According to CHGNet 0.3.0 (machine-learned potential), a free-standing 2D crystal of HfPt3S3Te4Se has an E_mix (reference: HfPt3S3Se5 and HfPt3S3Te5 sheets of the same type) of 2.628 meV per atom.